zircon-type ScVO4 (I41/amd) by the Bethe-Salpeter equation (on r2SCAN's bands) => BSE binding energy of the lowest singlet exciton 0.734 eV, energy of the lowest singlet exciton relative to the lowest triplet 359.8 meV
Cd(SeCN)2 (cadmium selenocyanate) (#14) by HSE06 hybrid DFT => theoretical energy band gap 3.70 eV
cubic zirconium oxide sulfide by r2SCAN meta-GGA => optical dielectric constant 7.02, frequency of the softest optical mode at the Brillouin-zone center 142 cm⁻¹, highest optical phonon frequency for q → 0 including the nonanalytic term 625 cm⁻¹, average frequency of the IR-active modes 272 cm⁻¹
Pt4NdB (#191) by r2SCAN+rVV10 => transport spin polarization (negative if minority spins dominate) 0.0 %, root mean square Fermi velocity 5.94 10⁵ m/s, lowest Drude plasma frequency in any crystal direction 2.74 eV, product of bulk resistivity and electron mean free path 20.1 10⁻¹⁶ Ω m², best-axis ρλ product 10.9 10⁻¹⁶ Ω m², worst-axis ρλ product 34.6 10⁻¹⁶ Ω m²
NiCaC (#131) by r2SCAN meta-GGA => largest atomic magnetic moment 0.46 Bohr magnetons, μ0M 0.00 T, energy by which FM order is favored over the best competing order -13 meV per magnetic atom
BaRbP (#216) by r2SCAN+rVV10 => me* 0.43 m_e
NaAl(CO3)2 (R-3) by r2SCAN meta-GGA => strongest IR peak position (770–1250 cm⁻¹) 862 cm⁻¹, relative contribution of the most intense infrared peak in the range 770–1250 cm⁻¹ to the total intensity of the whole spectrum 3 %, integrated intensity of the strongest infrared band in the 770–1250 cm⁻¹ region 207 km/mol per formula unit, summed intensity of all IR-active modes within 770–1250 cm⁻¹ per unit volume 2.35 km/mol per Å³
BiYXe2F6 (#225) by r2SCAN meta-GGA => D_calc 5.83 g/cm^3, energy relative to competing phases 218 meV/atom, cohesive energy of the solid 3.80 eV/atom
TiOBr2 (titanium(IV) oxybromide) (#44) by r2SCAN+rVV10 => theoretical Kane parameter Ep for the transition across the lowest direct bandgap 0.03 eV
PdKCsC2 (#156) by r2SCAN meta-GGA => ΔEf -0.03 eV/atom
In2ScCuCl6 (#225) by r2SCAN meta-GGA => magnetic moment per atom 0.00 μB per atom
ZnCuTlS2 (#119) by r2SCAN+rVV10 => wavenumber of the softest optical phonon 35 cm⁻¹, highest optical phonon frequency for q → 0 including the nonanalytic term 295 cm⁻¹, frequency of Cu vibrating in phase with its periodic images 103 cm⁻¹